* polar orthorhombic (Pca21) Hf0.5Zr0.5O2 with N on 3.12% of the anion sites and compensating vacancies on 1.56% of the O sites, clamped to the polar phase's (111) plane at +2% biaxial strain, in its own lowest orientation, one quasi-random Hf16Zr16O61N2 cell: r2SCAN+rVV10 effective coordination number of Hf 6.6, mean bond length of Hf 2.145 Å, effective coordination number of Zr 6.5, mean bond length of Zr 2.152 Å, effective coordination number of O 3.4, mean bond length of O 2.149 Å